Calculated properties

strained cells' levels (r2SCAN, without spin-orbit coupling) predicts that magnesium antimonide [P213, #198] (temperature: 300, bands: hse06, carriers: electrons, doping: 19) has a deformation potential Ξ of the conduction band of 0.9 eV. Boltzmann equation in r2SCAN gives NiPt2Se3 [P42/mbc, #135] (temperature: 300) a mean relative phonon linewidth at 300 K (r2SCAN) of 0.6 %.